{"compound": "triclinic C15H13KN2OS2", "space_group": "P-1", "method": "r2SCAN+rVV10", "mean atomic volume [A^3/atom]": 10.8}
{"compound": "monoclinic Sr2AlGe2", "space_group": "C2/m", "method": "r²SCAN", "mean atomic volume [A^3/atom]": 27.2}
{"compound": "tetragonal ordered VW0.5Mo2.5", "space_group": "I4/mmm", "method": "r²SCAN", "mean atomic volume [A^3/atom]": 15.1}
{"compound": "trigonal Mg6IrAg2", "space_group": "P-3m1", "method": "r²SCAN", "mean atomic volume [A^3/atom]": 18.3}
{"compound": "orthorhombic NdBC", "space_group": "P212121", "method": "r²SCAN", "mean atomic volume [A^3/atom]": 14.7}
{"compound": "orthorhombic NaZnCo2F8", "space_group": "Cmmm", "method": "r2SCAN+U", "mean atomic volume [A^3/atom]": 11.8}
{"compound": "triclinic Y3SbO7", "space_group": "P-1", "method": "r²SCAN", "mean atomic volume [A^3/atom]": 13.2}
{"compound": "cubic HfZrIrCu", "space_group": "F-43m", "method": "r²SCAN", "mean atomic volume [A^3/atom]": 17.4}
{"compound": "tetragonal ordered Ga0.5Al0.5Se", "space_group": "I4/mcm", "method": "r²SCAN", "mean atomic volume [A^3/atom]": 23.9}
{"compound": "ScMg2Sn2", "space_group": "Cmcm", "method": "r²SCAN", "mean atomic volume [A^3/atom]": 22.8}
{"compound": "tetragonal Nd2WC2", "space_group": "P42/mnm", "method": "r²SCAN", "mean atomic volume [A^3/atom]": 17.6}
{"compound": "trigonal RaCe2Te3", "space_group": "P-3m1", "method": "r2SCAN+rVV10", "mean atomic volume [A^3/atom]": 36.9}
{"compound": "Heusler Pd2TiAl", "method": "r²SCAN", "mean atomic volume [A^3/atom]": 15.0}
{"compound": "tetragonal Sr2LaPt4Sn3", "space_group": "P-4m2", "method": "r²SCAN", "mean atomic volume [A^3/atom]": 24.8}
{"compound": "YBS3O12", "space_group": "C2/c", "method": "r²SCAN", "mean atomic volume [A^3/atom]": 12.4}
{"compound": "cubic ScMnCu4", "space_group": "F-43m", "method": "r²SCAN", "mean atomic volume [A^3/atom]": 13.8}